| Compound | Space group | Method | Computed bandgap [eV] |
|---|---|---|---|
| GaAgZn2Ba | I4mm, No. 107 | r²SCAN | 0.00 |
| Ti3GeO8 | Pmmm | GW (G0W0 from r²SCAN) | 2.97 |